Calculated properties

trigonal Ta₂C (tantalum carbide) (P3̄m1, trigonal), Hf substitutional on Ta | PBEsol on r2SCAN geometries (remark: not checked against measurements) | Hf impurity formation energy, referenced to bulk Hf and bulk Ta: 0.05 eV
cubic Mo₃Si (molybdenum silicide) (Pm3̄n, cubic), boron trapped by the molybdenum vacancy, B coordinated by 2 Si and 6 Mo, vacancy formation energy included, B referenced to α-rhombohedral boron and removed Mo to elemental Mo | r2SCAN+rVV10 on rescaled r2SCAN geometries (remark: not checked against measurements) | heat of solution without zero-point correction: 2.38 eV